* elementary step COOH* → CO* + OH* on IrAl(110) with mixed Al/Ir termination: harmonic transition-state theory on r2SCAN+rVV10//rev-vdW-DF2 (remark: the same calculation in rev-vdW-DF2 missed its lab check on barriers) log10 of the forward rate constant in s⁻¹ (200 °C) 4.5, log10 of the forward rate constant in s⁻¹ (300 °C) 6.0, log10 of the forward rate constant in s⁻¹ (400 °C) 7.0, log10 of the backward rate constant in s⁻¹ (300 °C, per site at unit coverages) -3.7
* SiHCl(ads) → SiCl(ads) + H(ads) on the Co(0001) surface: harmonic transition-state theory on r2SCAN+rVV10//rev-vdW-DF2 (remark: the same calculation in rev-vdW-DF2 missed its lab check on barriers; the path may rise further; only an estimate, as no saddle converged; further bonds break past the saddle) log10 of the forward rate constant in s⁻¹ (200 °C) 10.0, log10 of the forward rate constant in s⁻¹ (300 °C) 10.5, log10 of the forward rate constant in s⁻¹ (400 °C) 10.9, log10 of the backward rate constant in s⁻¹ (300 °C, per site at unit coverages) 6.4
* dissociation of SiOC(CH3)(CHC(CH3)(O))* into acac* and Si* on Mo(111), acac: acetylacetonate: harmonic transition-state theory on r2SCAN+rVV10//rev-vdW-DF2 (remark: the same calculation in rev-vdW-DF2 missed its lab check on barriers; the barrier may be too low, as DFT didn't follow the whole path) log10 of the forward rate constant in s⁻¹ (200 °C) 7.8, log10 of the forward rate constant in s⁻¹ (300 °C) 8.8, log10 of the forward rate constant in s⁻¹ (400 °C) 9.4, log10 of the backward rate constant in s⁻¹ (300 °C, per site at unit coverages) 0.6
* reaction hfac* → CHC(CF3)O* + CF3CO* on Rh(111), hfac: hexafluoroacetylacetonate: harmonic transition-state theory on optB88-vdW//rev-vdW-DF2 (remark: the same calculation in rev-vdW-DF2 missed its lab check on barriers) log10 of the forward rate constant in s⁻¹ (200 °C) 5.8, log10 of the forward rate constant in s⁻¹ (300 °C) 7.2, log10 of the forward rate constant in s⁻¹ (400 °C) 8.2, log10 of the backward rate constant in s⁻¹ (300 °C, per site at unit coverages) 6.0
* dissociation of adsorbed W(CH3NCH2) into adsorbed W and adsorbed CH3NCH2 on the Si-terminated (112) surface of tetragonal WSi2: harmonic transition-state theory on rev-vdW-DF2 (remark: this method missed its lab check on barriers; an earlier saddle may be higher) log10 of the forward rate constant in s⁻¹ (200 °C) -2.7, log10 of the forward rate constant in s⁻¹ (300 °C) 0.1, log10 of the forward rate constant in s⁻¹ (400 °C) 2.0
* the reaction Me-amd* + HI* → HMe-amd* + I* on Ir(111), HMe-amd: N,N'-dimethylacetamidine, Me-amd: N,N'-dimethylacetamidinate: harmonic transition-state theory on optB88-vdW//rev-vdW-DF2 (remark: the same calculation in rev-vdW-DF2 missed its lab check on barriers) log10 of the forward rate constant in s⁻¹ (200 °C, per site at unit coverages) 9.4, log10 of the forward rate constant in s⁻¹ (300 °C, per site at unit coverages) 9.8, log10 of the forward rate constant in s⁻¹ (400 °C, per site at unit coverages) 10.0, log10 of the backward rate constant in s⁻¹ (300 °C, per site at unit coverages) 0.3
* reaction Co(NO)* → Co* + NO* on Co/Si-terminated CoSi(100) precovered with 15.4 Si per nm², lateral cell area: 1.17 nm²: harmonic transition-state theory on r2SCAN+rVV10//rev-vdW-DF2 (remark: the same calculation in rev-vdW-DF2 missed its lab check on clean surfaces' barriers; the surface itself rearranges; the energy of spin polarization is rev-vdW-DF2's; the program warned about an electronic state; the layer rearranges into a higher form than its reference, and a lower one may exist; the slab's lower magnetic state isn't used) log10 of the forward rate constant in s⁻¹ (200 °C) 3.9, log10 of the forward rate constant in s⁻¹ (300 °C) 5.6, log10 of the forward rate constant in s⁻¹ (400 °C) 6.7
* surface reaction [W(CH3C(CH2)(CH3)N)((CH3)3CN)]_ad → [W((CH3)3CN)]_ad + [CH3C(CH2)(CH3)N]_ad on the (110) facet of W: harmonic transition-state theory on RPBE//rev-vdW-DF2 (remark: a ligand is bound by another atom than usual) log10 of the forward rate constant in s⁻¹ (200 °C) 10.2, log10 of the forward rate constant in s⁻¹ (300 °C) 10.9, log10 of the forward rate constant in s⁻¹ (400 °C) 11.5
* SiHI3(a) → SiHI2(a) + I(a) on the Si-terminated (10-12) face of NbSi2: harmonic transition-state theory on r2SCAN+rVV10//rev-vdW-DF2 (remark: the same calculation in rev-vdW-DF2 missed its lab check on barriers; an adsorbate has partly split; the barrier may be too low, as DFT didn't follow the whole path) log10 of the forward rate constant in s⁻¹ (200 °C) 12.2, log10 of the forward rate constant in s⁻¹ (300 °C) 12.3, log10 of the forward rate constant in s⁻¹ (400 °C) 12.3
* formation of CH3C(CH2)(CH3)NH2* and H* from (CH3)3CNH2* on the Ru(0001) slab with EtCp preadsorbed at a surface density of 1.9 nm⁻², lateral cell area: 1.59 nm²: harmonic transition-state theory on r2SCAN+rVV10//rev-vdW-DF2 (remark: the same calculation in rev-vdW-DF2 missed its lab check on clean surfaces' barriers; may be too fast, as any rise to the separated fragments isn't counted) log10 of the forward rate constant in s⁻¹ (200 °C) 6.6, log10 of the forward rate constant in s⁻¹ (300 °C) 7.6, log10 of the forward rate constant in s⁻¹ (400 °C) 8.4
* the reaction IrCl(CO)* → IrCl* + CO* on Si-terminated IrSi(011) (axes b < a < c): harmonic transition-state theory on rev-vdW-DF2 (remark: this method missed its lab check on barriers) log10 of the forward rate constant in s⁻¹ (200 °C) 1.0, log10 of the forward rate constant in s⁻¹ (300 °C) 3.1, log10 of the forward rate constant in s⁻¹ (400 °C) 4.5, log10 of the backward rate constant in s⁻¹ (300 °C, per site at unit coverages) 8.5
* the reaction TaF* → Ta* + F* on Si-terminated TaSi2(10-12): harmonic transition-state theory on rev-vdW-DF2 (remark: this method missed its lab check on barriers) log10 of the forward rate constant in s⁻¹ (200 °C) -1.5, log10 of the forward rate constant in s⁻¹ (300 °C) 1.1, log10 of the forward rate constant in s⁻¹ (400 °C) 2.9, log10 of the backward rate constant in s⁻¹ (300 °C, per site at unit coverages) 13.1